Calculated properties

formula	symmetry	system	theory	remark	result
pristine m-ZrO<sub>2</sub>(-111) surface	-	band of the antisymmetric C-H stretch of CH3 bonded to N (the lower in wavenumber of 2 such; one mode per cell) at the reacting site after the step SiMe3(NMe2) → SiMe3* + NMe2*, 1.3 nm² cell	rev-vdW-DF2	such values missed their lab check in r2SCAN+rVV10; the product may have lower forms	harmonic vibrational frequency 2912 1/cm
pristine m-WO<sub>3</sub>(001) surface	-	band of the symmetric Mo-O stretch of O bonded to Mo and W (one mode per cell) at the reacting site after the step MoO2Cl2 → MoO2Cl* + Cl*, 1.1 nm² cell	rev-vdW-DF2	such values missed their lab check in r2SCAN+rVV10; the product may have lower forms	harmonic vibrational frequency 912 1/cm
Mo(110)-(2×1)-O surface, 0.5 ML O in threefold hollows	-	band of the rock of CH3 bonded to Si (mixed with the antisymmetric Si-C stretch of CH3 bonded to Si; the 2nd highest in wavenumber of 3 such; 2 modes per cell) at the reacting site after the step SiMe3(NMe2) → SiMe3* + NMe2*, 1.1 nm² cell	DFT-PBEsol	such values missed their lab check in r2SCAN+rVV10; the product may have lower forms	intensity-weighted mean harmonic frequency 738 1/cm
α-cristobalite SiO<sub>2</sub>(101) surface with 4.9 single silanol groups per nm²	-	band of the bend of OH bonded to Al and Hf (one mode per cell) at the reacting site after the step Hf-O-H* + AlMe3 → Hf-O-AlMe2* + CH4 (earlier: HfCl4 binds at O-H and loses Cl as HCl, then H2O replaces the grafted group's Cl with OH, releasing HCl (three times)), 1.6 nm² cell	r²SCAN+rVV10	such values missed their lab check in r2SCAN+rVV10; the product may have lower forms	harmonic vibrational frequency 790 1/cm
rutile GeO2	P42/mnm	Ga on Ge's site next to N on O's site, charge +4, C1 symmetry, local vibrational mode: the highest of 2 found about its light atoms, mainly a stretch of O-N	HSE06 at r²SCAN's lattice	its lab check passed, but had no case like this	harmonic frequency 1379 1/cm
hydroxyl-terminated α-Al<sub>2</sub>O<sub>3</sub>(0001) (15.3 μ-OH/nm²)	-	band of the antisymmetric C-H stretch of CH2 bonded to two C (mixed with the symmetric C-H stretch of CH3 bonded to C; one mode per cell) at the reacting site after the step O-H* + Ru(EtCp)2 → O-Ru(EtCp)* + EtCpH, 1.4 nm² cell	rev-vdW-DF2	such values missed their lab check in r2SCAN+rVV10; the product may have lower forms	harmonic vibrational frequency 2918 1/cm
wurtzite GaN	-	Va<sub>N</sub>–Be<sub>Ga</sub>, charge 0, C3v symmetry, local vibrational mode: the 2nd highest of 3, 2-fold degenerate, in a phonon gap	PBEsol at r²SCAN's lattice	its lab check passed, but had no case like this	harmonic frequency 441 1/cm
zincblende GaP	F-43m, #216	O<sub>P</sub>–N<sub>P</sub>, charge 0, Cs symmetry, local vibrational mode: the highest of 5	PBEsol at r²SCAN's lattice	-	harmonic vibrational frequency (64-site supercell, single k-point) 484 1/cm